formula & space group & system & functional & remark & result \\
\hline
SrTl2SnCl6 & No. 146 & Cd_{Tl} (site 2 of 2), 1/8 substitution & PBEsol & - & computed largest Eg near the Fermi energy 1.827 eV; computed energy gap between occupied and unoccupied states 0.338 eV \\
HfNbSn2S8 & No. 156 & Te_{S} (site 7 of 8), 1/24 substitution & optB88-vdW & doubtful: it includes the strain energy of another functional's geometry & substitutional energy 1.13 eV \\